We ran r²SCAN on Cl at the coincidence interface of Cu(111) with Ta-terminated rock-salt TaN(111) (one solute atom per 0.72 nm², matched at 13:9 surface cells, rotated by 13.9°, TaN strained by -2.3% and -2.3%) (remark: not checked against measurements; an idealized interface, with no sites tried inside the TaN; the partner has distorted; the conductor would break within itself first) and found that its free-surface segregation energy of a solute from a substitutional site in bulk Cu to the Cu fracture surface (negative if bound) is -3.80 eV.

When the (110) surface of BaF2 (Fm-3m) (fluorite-type structure, 15.3 Å slab, relaxed in the 1×1 cell, cut between atomic planes 2.19 Å apart, with Ba and F outermost on both sides) is calculated with r²SCAN (remark: may be a surface state), the ionization energy from the highest occupied level is 6.71 eV.

When layered hexagonal (held flat) AlN with In on 16.7% of the cation sites, with the dopants confined to every second basal plane (stress-free, Al40In8N48 cell) is calculated with r2SCAN+rVV10 (remark: not checked against measurements), the unit-cell dimension a is 3.363 Å and the cell length c is 4.324 Å.

When the reaction 1/2 [IrCl3]2(g) + 1/2 SiH4(g) → Ir(s) + 1/2 SiHCl3(g) + 3/2 HCl(g) is calculated with ωB97M(2) with measured sublimation enthalpies (remark: the same calculation in ωB97M-V missed its lab check), the ΔrH(298 K) is -3.12 eV.

We ran rev-vdW-DF2 on the reaction HI* → H* + I* on Rh(111) precovered with 6.0 I per nm² (1.01 nm² cell) (remark: this method missed its lab check on clean surfaces' barriers; the saddle is mainly another motion than the bond's breaking) and found that its activation energy from the adsorbed reactant is 0.18 eV and its reverse activation barrier from the separately adsorbed products is 1.11 eV.

When an O-vacancy complex with 2 N in place of 2 neighboring O, near the interface between amorphous SiO2 and the amorphous InGaZnO4 beneath it (0.8 Å into the a-InGaZnO4 from interface 1) is calculated with TASK (remark: one site in one model; a metastable level in HSE06; includes a wider rearrangement of the stack; an unsure charge correction; the same calculation in HSE06 missed its lab check), the (+4/+3) charge transition level above the VBM of amorphous InGaZnO4 is 2.36 eV, the (+3/+2) charge transition level above the VBM of amorphous InGaZnO4 is 1.22 eV and the (+2/+1) charge transition level above the VBM of amorphous InGaZnO4 is 0.05 eV.

When an isolated system of one neutral helium atom and one neutral chromium atom (lowest electronic state found, head-on collision, vs. center-of-mass energy) is calculated with scalar-relativistic MP2 (remark: not checked against measurements), the minimum internuclear distance at a collision energy of 1000 eV is 0.2157 Å and the minimum internuclear distance at a collision energy of 3000 eV is 0.1132 Å.

We ran optB88-vdW//rev-vdW-DF2 on the reaction CHCHCHCHCH* → CHCHCH* + C2H2* on Cu(111) (remark: the same calculation in rev-vdW-DF2 missed its lab check) and found that its activation energy from the adsorbed reactant is 1.39 eV.

We ran r2SCAN on HSE06 geometries on C on O's site next to N on O's site in monoclinic HfO2 (P21/c) (charge +2, spin 1/2, on the O site with 3 Hf at a mean 2.08 Å and the O site with 3 Hf at a mean 2.08 Å, about C1 symmetry, nucleus: O with 4 Hf at 2.12 to 2.25 Å, 2.59 Å from the atom with the most spin) and found that its nuclear quadrupole coupling constant of ¹⁷O is -0.89 MHz and its spin density integrated over the atom's Voronoi cell is 0.023 electrons.

When a C atom (in C2H6O2Si; bonded to 3 H and O; one of 2 alike) of the adsorbed product of the step O-Si(nPr)(OMe)2* + H → O-Si(OMe)2* + C3H8 (earlier: Si(nPr)(OMe)3 binds at O-H and loses OMe as MeOH) on (101)-oriented α-cristobalite SiO2 with a single-silanol surface concentration of 4.9 × 10¹⁴ cm⁻² (at a coverage of 0.61/nm²) is calculated with r2SCAN ΔSCF on r2SCAN+rVV10 geometries (remark: not checked against measurements; the product may have lower forms), the core-level C 1s binding-energy shift (relative to C bonded to 3 H and O in gaseous Si(nPr)(OMe)3) is 0.12 eV, the initial-state part of the C 1s shift (relative to C bonded to 3 H and O in gaseous Si(nPr)(OMe)3) is 0.75 eV and the final-state (screening) part of the C 1s shift (relative to C bonded to 3 H and O in gaseous Si(nPr)(OMe)3) is -0.63 eV.

We ran TASK on an N vacancy near the interface of Si3N4 deposited on the polar faces of Al0.25Ga0.75N (Al0.25Ga0.75N (000-1) N-face against Si3N4, interface 2, 0.8 Å into Al0.25Ga0.75N, site bonded to 3 Ga + 1 Si) (remark: one site in one model; shallow levels aren't counted) and found that its q(EF = E_VBM), Al0.25Ga0.75N is 3 e and its stable charge state for the Fermi level at the Al0.25Ga0.75N conduction band minimum is -1 e.

When an O atom (bonded to 3 Hf at 2.08 to 2.22 Å; 3.9 Å from the defect's centre; 1.7 Å into the amorphous HfO2 from the interface) at an O vacancy with 2 N in place of 2 O beside it (charge 0; 1.1 Å into the amorphous InGaZn4O7 from the interface) in a stack of amorphous InGaZn4O7 capped with amorphous HfO2 is calculated with PBEsol ΔSCF on HSE06 geometries (remark: atoms' shifts narrowly missed their lab check; one small model of the interface; includes a wider rearrangement of the stack), the EB(O 1s, with defect) − EB(O 1s, same atom without defect) is 0.02 eV, the O 1s core-level shift in the initial-state approximation, with respect to the same atom in the absence of the defect is -0.03 eV and the final-state contribution to the O 1s core-level shift relative to the same atom without the defect is 0.05 eV.

When iodine replacing one host atom in the outermost plane of the ruthenium (10-10) surface (I moves off-site on relaxation) is calculated with rev-vdW-DF2 (remark: metastable, as the impurity lies lower away from the site), the I height above the topmost atoms of the clean surface is 1.20 Å, the deviation of the iodine atom from the regular lattice position is 1.34 Å, the distance between I and the closest Ru atom is 2.74 Å, the AIM atomic charge q_I is -0.15 e and the greatest distance moved by a host atom is 0.08 Å.

When CCCC* → CCC* + C* on Al/Ni-terminated NiAl(110) is calculated with harmonic transition-state theory on RPBE//rev-vdW-DF2, the log10 of the forward rate coefficient in s⁻¹ at 200 °C is -3.1, the log10 of the forward rate coefficient in s⁻¹ at 300 °C is -0.4, the log10 of the forward rate coefficient in s⁻¹ at 400 °C is 1.5 and the log10(k_rev/s⁻¹) at 300 °C, per site at unit coverages is 1.4.

We ran RPBE//r2SCAN+rVV10 on the etch step SF6(g) → 3 F (each on 1 Re) + SF3 (near the surface, with no covalent bond to it), where the SF3 is held as a cation (SF6 breaking its S-F bond) on (0001)-oriented rhenium with a clean surface (lateral cell area of 1.05 nm²) (remark: not checked against measurements) and found that its Ea from the adsorbed state is 0.37 eV, its ETS relative to the separated reactants is 0.59 eV, its activation energy of the reverse reaction is 2.75 eV and its overall activation barrier (maximum energy increase from any state to a subsequent one) is 0.59 eV.

When the aqueous oxidation of the Ge-H bond of GeH(GeH3)F-H (a cluster model of germanium) by H2O2 (3 further explicit waters, etchant at 1 mol/L, an alternative to the lowest path found, one-step oxidation) is calculated with PBE0-D3(BJ)/SMD//B3LYP-D4 (remark: this method missed its lab check; ωB97M-V's barriers for Ge and SiGe are far above those from measured etch rates), the effective activation Gibbs energy at 25 °C (maximum rise above the lowest preceding minimum, reactants included) is 137.1 kJ mol⁻¹.